Calculated properties

According to HSE, a (100)-oriented surface of AcZn2VN4 [I-42m] (13.4 Å thick) has a theoretical min. direct gap of 1.729 eV.
At the r2SCAN+SOC level, Cu7BiO12 [Im-3] shows an average DOS within approximately ±0.4 eV of the Fermi level of 0.376 states/eV per atom.
According to r²SCAN, a (0001)-oriented surface of CoNi2Cu2 [P-3m1] (10.2 Å thick) has an E_vac − E_F of 4.91 eV.
According to r2SCAN+rVV10, a neutral S-on-Pb antisite (next to 5 S and 1 Se) in Pb4S3Se [Fmm2] (32-atom cell, from the pure elements) (remark: doubtful: it includes the strain energy of another functional's geometry) has an E_form of 3.13 eV.
At the GGA-PBEsol level, Ba3Ca [Fm-3m] shows an average DOS within approximately ±0.4 eV of the Fermi level of 1.520 states/eV per atom.
At the r2SCAN+rVV10 level, a sheet of 2H-WTe2 [P63/mmc] (2 layers) shows a CBM depth below vacuum of 3.73 eV.
According to GGA-PBEsol, Be2SbN3 [Cmc21] has a theoretical E_gap of 1.77 eV.
According to HSE, Sr2CoMoO6 [I4/m] has a largest atomic spin magnetic moment of 2.705 Bohr magnetons.
According to r2SCAN+D3(BJ), Zr3O2 [R-3c] has an average DOS within approximately ±0.2 eV of the Fermi level of 0.189 states/eV per atom.
According to r2SCAN+SOC, substitutional Si on the Ge site (next to 4 Ge and 4 Hf) in HfAgGe2 [P4/nmm] (1/16 substitution) has an average DOS within approximately ±0.4 eV of the Fermi level of 0.379 states/eV per atom.
At the r²SCAN level, a (100) thin film of Pt4Ni5 (t_film ≈ 8 Å, surface ∥ parent {110}_cubic, outermost Ni → Co) shows an average DOS within approximately ±0.2 eV of the Fermi level of 0.920 states/eV per atom, a near-E_F spin polarization of -66.06 % and a largest atomic spin magnetic moment of 2.239 Bohr magnetons.
According to GGA-PBEsol, AgAu3In4Sn4 [P-43m] has a theoretical E_gap of 0.00 eV.
At the DFT-LDA level, CoSn4 [P4/nbm] shows an average DOS within approximately ±0.2 eV of the Fermi level of 0.442 states/eV per atom.
At the HSE level, a neutral O vacancy (next to 1 Pd) in KGdPdO3 [C2/m] (36-atom cell, from the pure elements) (remark: doubtful: it includes the strain energy of another functional's geometry) shows an E_form of 3.27 eV.
At the r²SCAN level, the neutral N vacancy (site 2 of 4) in Y3Sc4N7 [Immm] (supercell size: 28 atoms, reference: pure elements) shows an E_form of 3.80 eV.
According to r²SCAN, a (110) film of Ba2AuP (about 8 Å thick (on the ordered crystal's own axes), with Sb for the outermost P) has a CBM depth below vacuum of 2.86 eV.
At the r²SCAN level, Zr2Ti4NbN7 [Immm] shows a formation energy from the elements of -1.79 eV atom⁻¹.
At the r²SCAN level, substitutional Al on the Ta site in M-type GdTaO4 (1/4 substitution) (remark: doubtful: it includes the strain energy of another functional's geometry) shows a substitution energy of 5.57 eV.
According to SG4, substitutional Ge on the Sb site (next to 1 Ga and 3 In) in In2Ga6As5Sb3 [P3m1] (1/9 substitution) (remark: doubtful: it includes the strain energy of another functional's geometry) has a substitution energy of -0.08 eV.
At the rev-vdW-DF2 level, the neutral Pd vacancy in PdCu4 [C2/m] (30-atom cell, Pd-rich growth conditions) (remark: doubtful: it includes the strain energy of another functional's geometry) shows an E_form of 1.22 eV.
At the r2SCAN+SOC level, a (11-20)-oriented surface of Ti4InC2P [P-6m2] (6.2 Å thick) shows an E_vac − E_F of 3.75 eV.
According to r2SCAN+rVV10, a (010)-oriented surface of HfZr2Rh2NiAl3 [Amm2] (12.1 Å thick) has a theoretical E_gap of 0.00 eV.
At the HSEsol level, a (110)-oriented surface of IrRhCoAl3 [P4mm] (8.3 Å thick) (remark: doubtful: it includes the strain energy of another functional's geometry) shows a surface energy per unit area of 2.39 J m-2.
At the PET-MAD-S 1.6 (machine-learned potential) level, a (001)-oriented surface of Ti3Zn2N [P4132] (10.1 Å thick) shows a surface energy per unit area of 2.40 J m-2.